DFT results

At the MACE-MPA-0 (machine-learned potential) level, stishovite (SiO2) (P42/mnm) shows a ΔE (vs. C2/c phase) of 203.5 meV/atom.